First-principles data

Ni3RuY4 (P4/mmm) by DFT-r2SCAN → a-axis lattice constant 3.380 Å, cell length c 13.46 Å
GaPdLa (P-6m2), Pt-for-Pd substitution, 5.56% Pt-doped by DFT-r2SCAN → a-axis lattice constant 4.469 Å, cell length c 3.994 Å, mean distance between the dopant and its 3 nearest neighbours 2.578 Å, change in cell volume per atom 0.053 %
B2 AlCo, Mn-for-Al substitution, 6.25% Mn-doped by DFT-PBEsol → a-axis lattice constant 2.823 Å, mean distance between the dopant and its 8 nearest neighbours 2.443 Å, change in cell volume per atom -0.011 %
Pb8S5Se3 (P2/m), Br-for-Se substitution (site 1 of 2), substitution level 1/6 by DFT-r2SCAN → a-axis lattice constant 7.442 Å, b-axis length 8.572 Å, cell length c 7.465 Å, mean distance between the dopant and its 6 nearest neighbours 3.199 Å, change in cell volume per atom 1.175 %
AlFeCo2 (Fm-3m), Pt-for-Fe substitution, substitution level 1/8 by DFT-PBEsol → a-axis lattice constant 5.655 Å, mean distance between the dopant and its 8 nearest neighbours 2.503 Å, change in cell volume per atom 1.520 %
L10 IrV (P4/mmm), Sn-for-Ir substitution, substitution level 1/16 by DFT-r2SCAN → a-axis lattice constant 2.737 Å, cell length c 3.692 Å, mean distance between the dopant and its 12 nearest neighbours 2.789 Å, change in cell volume per atom 1.365 %
SnSr2O4 (Cmce), Ba-for-Sr substitution, substitution level 1/8 by DFT-r2SCAN → a-axis lattice constant 5.741 Å, b-axis length 12.65 Å, cell length c 5.808 Å, mean distance between the dopant and its 8 nearest neighbours 2.798 Å, change in cell volume per atom 1.345 %
Mn2PbO6 (P-31m) by DFT-PBEsol (remark: not the ground state) → a-axis lattice constant 4.919 Å, cell length c 4.641 Å, crystal density 7.052 g/cm^3, average nearest-neighbour interatomic distance 1.907 Å, minimum interatomic distance 1.865 Å